With CHGNet 0.3.0 (machine-learned potential), we obtain for ordered NbMo0.5W0.5O5 (P-4m2, No. 115) a bulk modulus B0 of 45 GPa.